formula	symmetry	functional	result
CaScAu4 intermetallic	P4/mmm	DFT-r2SCAN	ωp 4.73 eV; r.m.s. Fermi speed 6.18 ×10⁵ m/s; ρ0 × λ 14.4 ×10⁻¹⁶ Ω m²; minimum plasma frequency 4.49 eV; largest principal plasma frequency 5.17 eV; ρ0λ along the best axis 12.2 ×10⁻¹⁶ Ω m²
strontium lanthanum nitride (SrLa5N6)	C2/m	DFT-r2SCAN	ωp 2.18 eV; r.m.s. Fermi speed 2.10 ×10⁵ m/s; ρ0 × λ 23.6 ×10⁻¹⁶ Ω m²; minimum plasma frequency 1.94 eV; largest principal plasma frequency 2.43 eV; ρ0λ along the best axis 19.6 ×10⁻¹⁶ Ω m²
calcium nickel silicide (CaNi3Si2)	C2/m	DFT-r2SCAN	ωp 3.60 eV; r.m.s. Fermi speed 3.50 ×10⁵ m/s; ρ0 × λ 14.4 ×10⁻¹⁶ Ω m²; minimum plasma frequency 2.68 eV; largest principal plasma frequency 4.32 eV; ρ0λ along the best axis 10.8 ×10⁻¹⁶ Ω m²
CrFe2Ni6 intermetallic	Fmmm	DFT-r2SCAN	ωp 4.25 eV; r.m.s. Fermi speed 3.18 ×10⁵ m/s; ρ0 × λ 11.5 ×10⁻¹⁶ Ω m²; minimum plasma frequency 4.01 eV; largest principal plasma frequency 4.59 eV; ρ0λ along the best axis 9.40 ×10⁻¹⁶ Ω m²
cerium cobalt phosphide (CeCo2P2)	I4/mmm	DFT-r2SCAN	ωp 0.49 eV; r.m.s. Fermi speed 0.91 ×10⁵ m/s; ρ0 × λ 205 ×10⁻¹⁶ Ω m²; minimum plasma frequency 0.47 eV; largest principal plasma frequency 0.52 eV; ρ0λ along the best axis 176 ×10⁻¹⁶ Ω m²
Ca4PtAg3	P4/mmm	DFT-r2SCAN	ωp 5.54 eV; r.m.s. Fermi speed 6.71 ×10⁵ m/s; ρ0 × λ 12.4 ×10⁻¹⁶ Ω m²; minimum plasma frequency 5.43 eV; largest principal plasma frequency 5.74 eV; ρ0λ along the best axis 12.2 ×10⁻¹⁶ Ω m²
SrIr2InSn intermetallic	P4/nmm	DFT-r2SCAN	ωp 3.75 eV; r.m.s. Fermi speed 5.57 ×10⁵ m/s; ρ0 × λ 20.1 ×10⁻¹⁶ Ω m²; minimum plasma frequency 3.57 eV; largest principal plasma frequency 3.83 eV; ρ0λ along the best axis 18.2 ×10⁻¹⁶ Ω m²
cesium neptunium fluoride (CsNp2F8)	C2/m	r2SCAN+U	ωp 0.33 eV; r.m.s. Fermi speed 0.28 ×10⁵ m/s; ρ0 × λ 134 ×10⁻¹⁶ Ω m²; minimum plasma frequency 0.29 eV; largest principal plasma frequency 0.36 eV; ρ0λ along the best axis 109 ×10⁻¹⁶ Ω m²
Mg3MnCo2 intermetallic	Fd-3m	DFT-r2SCAN	ωp 1.49 eV; r.m.s. Fermi speed 1.43 ×10⁵ m/s; ρ0 × λ 35.6 ×10⁻¹⁶ Ω m²
Y8Pt3AsTe4	R-3m	r2SCAN+rVV10	ωp 2.14 eV; r.m.s. Fermi speed 2.49 ×10⁵ m/s; ρ0 × λ 30.0 ×10⁻¹⁶ Ω m²; minimum plasma frequency 1.84 eV; largest principal plasma frequency 2.64 eV; ρ0λ along the best axis 23.1 ×10⁻¹⁶ Ω m²
B2 MnZn	Pm-3m	DFT-r2SCAN	ωp 4.24 eV; r.m.s. Fermi speed 5.07 ×10⁵ m/s; ρ0 × λ 14.1 ×10⁻¹⁶ Ω m²
calcium gold antimonide (Ca3Au8Sb)	R3m	DFT-r2SCAN	ωp 3.10 eV; r.m.s. Fermi speed 4.82 ×10⁵ m/s; ρ0 × λ 26.7 ×10⁻¹⁶ Ω m²; minimum plasma frequency 2.34 eV; largest principal plasma frequency 3.42 eV; ρ0λ along the best axis 23.1 ×10⁻¹⁶ Ω m²
NbNi4Zn intermetallic	F-43m	DFT-r2SCAN	ωp 3.22 eV; r.m.s. Fermi speed 2.61 ×10⁵ m/s; ρ0 × λ 13.1 ×10⁻¹⁶ Ω m²; current spin polarization 20 %
La4Ag5Sb7	I-42m	r2SCAN+rVV10	ωp 3.35 eV; r.m.s. Fermi speed 8.87 ×10⁵ m/s; ρ0 × λ 43.4 ×10⁻¹⁶ Ω m²; minimum plasma frequency 0.60 eV; largest principal plasma frequency 4.08 eV; ρ0λ along the best axis 29.6 ×10⁻¹⁶ Ω m²
Sr2Pt5Ga4	Fmmm	DFT-r2SCAN	ωp 3.50 eV; r.m.s. Fermi speed 5.57 ×10⁵ m/s; ρ0 × λ 24.3 ×10⁻¹⁶ Ω m²; minimum plasma frequency 2.21 eV; largest principal plasma frequency 4.77 eV; ρ0λ along the best axis 14.1 ×10⁻¹⁶ Ω m²
Sc2ZnAl3 intermetallic	Fmmm	DFT-r2SCAN	ωp 4.11 eV; r.m.s. Fermi speed 5.23 ×10⁵ m/s; ρ0 × λ 16.5 ×10⁻¹⁶ Ω m²; minimum plasma frequency 4.00 eV; largest principal plasma frequency 4.28 eV; ρ0λ along the best axis 15.7 ×10⁻¹⁶ Ω m²
holmium copper germanide (HoCu2Ge2)	I4/mmm	DFT-r2SCAN	ωp 4.74 eV; r.m.s. Fermi speed 8.21 ×10⁵ m/s; ρ0 × λ 18.9 ×10⁻¹⁶ Ω m²; minimum plasma frequency 4.31 eV; largest principal plasma frequency 4.93 eV; ρ0λ along the best axis 18.8 ×10⁻¹⁶ Ω m²
LaMg10Ag2 intermetallic	Fmmm	DFT-r2SCAN	ωp 3.98 eV; r.m.s. Fermi speed 5.40 ×10⁵ m/s; ρ0 × λ 18.4 ×10⁻¹⁶ Ω m²; minimum plasma frequency 3.66 eV; largest principal plasma frequency 4.54 eV; ρ0λ along the best axis 15.8 ×10⁻¹⁶ Ω m²
Sr3LaPd4 intermetallic	P4/mmm	DFT-r2SCAN	ωp 3.86 eV; r.m.s. Fermi speed 6.25 ×10⁵ m/s; ρ0 × λ 23.9 ×10⁻¹⁶ Ω m²; minimum plasma frequency 3.54 eV; largest principal plasma frequency 4.01 eV; ρ0λ along the best axis 22.4 ×10⁻¹⁶ Ω m²
Sc3ZrSn intermetallic	P2_1/m	DFT-r2SCAN	ωp 1.43 eV; r.m.s. Fermi speed 1.67 ×10⁵ m/s; ρ0 × λ 44.0 ×10⁻¹⁶ Ω m²; minimum plasma frequency 1.19 eV; largest principal plasma frequency 1.54 eV; ρ0λ along the best axis 38.1 ×10⁻¹⁶ Ω m²
Y3Mg3ZnGa2	P-62m	DFT-r2SCAN	ωp 2.82 eV; r.m.s. Fermi speed 4.18 ×10⁵ m/s; ρ0 × λ 28.6 ×10⁻¹⁶ Ω m²; minimum plasma frequency 1.92 eV; largest principal plasma frequency 4.06 eV; ρ0λ along the best axis 14.3 ×10⁻¹⁶ Ω m²
cadmium bismuth antimonide (CdBiSb)	P3m1	r2SCAN+rVV10	ωp 6.02 eV; r.m.s. Fermi speed 9.97 ×10⁵ m/s; ρ0 × λ 14.5 ×10⁻¹⁶ Ω m²; minimum plasma frequency 5.87 eV; largest principal plasma frequency 6.31 eV; ρ0λ along the best axis 13.6 ×10⁻¹⁶ Ω m²
V2CuSn	P4/mmm	DFT-r2SCAN	ωp 3.75 eV; r.m.s. Fermi speed 4.66 ×10⁵ m/s; ρ0 × λ 17.2 ×10⁻¹⁶ Ω m²; minimum plasma frequency 3.48 eV; largest principal plasma frequency 4.25 eV; ρ0λ along the best axis 13.5 ×10⁻¹⁶ Ω m²
YMgAgCd intermetallic	F-43m	DFT-r2SCAN	ωp 5.04 eV; r.m.s. Fermi speed 6.87 ×10⁵ m/s; ρ0 × λ 14.0 ×10⁻¹⁶ Ω m²
ScIr2Si2	I4/mmm	DFT-r2SCAN	ωp 4.48 eV; r.m.s. Fermi speed 5.51 ×10⁵ m/s; ρ0 × λ 15.5 ×10⁻¹⁶ Ω m²; minimum plasma frequency 3.91 eV; largest principal plasma frequency 5.44 eV; ρ0λ along the best axis 11.1 ×10⁻¹⁶ Ω m²
calcium scandium bismuth arsenide (Ca2Sc2Bi2As)	I4/mmm	r2SCAN+rVV10	ωp 2.32 eV; r.m.s. Fermi speed 2.98 ×10⁵ m/s; ρ0 × λ 30.5 ×10⁻¹⁶ Ω m²; minimum plasma frequency 0.93 eV; largest principal plasma frequency 2.77 eV; ρ0λ along the best axis 21.5 ×10⁻¹⁶ Ω m²
Nb4AlC3	P63/mmc	DFT-r2SCAN	ωp 3.08 eV; r.m.s. Fermi speed 4.11 ×10⁵ m/s; ρ0 × λ 22.4 ×10⁻¹⁶ Ω m²; minimum plasma frequency 2.28 eV; largest principal plasma frequency 3.42 eV; ρ0λ along the best axis 18.7 ×10⁻¹⁶ Ω m²
Sr2IrAuC	P4/mmm	DFT-r2SCAN	ωp 4.44 eV; r.m.s. Fermi speed 7.31 ×10⁵ m/s; ρ0 × λ 19.3 ×10⁻¹⁶ Ω m²; minimum plasma frequency 2.28 eV; largest principal plasma frequency 6.97 eV; ρ0λ along the best axis 8.14 ×10⁻¹⁶ Ω m²
Sn4SbTe3	I4/mmm	r2SCAN+rVV10	ωp 4.07 eV; r.m.s. Fermi speed 6.44 ×10⁵ m/s; ρ0 × λ 21.5 ×10⁻¹⁶ Ω m²; minimum plasma frequency 2.94 eV; largest principal plasma frequency 4.53 eV; ρ0λ along the best axis 17.3 ×10⁻¹⁶ Ω m²
BaIr2GeB	I4mm	DFT-r2SCAN	ωp 2.91 eV; r.m.s. Fermi speed 3.38 ×10⁵ m/s; ρ0 × λ 21.3 ×10⁻¹⁶ Ω m²; minimum plasma frequency 2.41 eV; largest principal plasma frequency 3.71 eV; ρ0λ along the best axis 13.7 ×10⁻¹⁶ Ω m²
barium gold nitride (Ba14Au6N3)	P3m1	DFT-r2SCAN	ωp 1.16 eV; r.m.s. Fermi speed 1.84 ×10⁵ m/s; ρ0 × λ 72.6 ×10⁻¹⁶ Ω m²; minimum plasma frequency 1.08 eV; largest principal plasma frequency 1.31 eV; ρ0λ along the best axis 59.3 ×10⁻¹⁶ Ω m²
Ca2Zn3In intermetallic	Cm	DFT-r2SCAN	ωp 4.23 eV; r.m.s. Fermi speed 6.12 ×10⁵ m/s; ρ0 × λ 18.4 ×10⁻¹⁶ Ω m²; minimum plasma frequency 3.35 eV; largest principal plasma frequency 4.79 eV; ρ0λ along the best axis 14.6 ×10⁻¹⁶ Ω m²